Calculated properties

- YP (Fm-3m): GGA-PBE density of electronic states g(E) within roughly 0.2 eV on either side of the Fermi level 0.105 states/eV per atom, directionally averaged bare plasma frequency 2.234 eV, product of resistivity and electron mean free path, averaged over directions 65.25 10⁻¹⁶ Ω m²